When monoclinic In₂AuAg₆ in C2/m is calculated with DFT-r2SCAN, the Fermi-level DOS projected onto Ag 4d orbitals (per eV per Ag atom) is 0.043, the Fermi-level DOS projected onto Au 5d orbitals (per eV per Au atom) is 0.068, the Fermi-level DOS projected onto In 5s orbitals (per eV per In atom) is 0.11 and the Fermi-level DOS projected onto In 5p orbitals (per eV per In atom) is 0.49.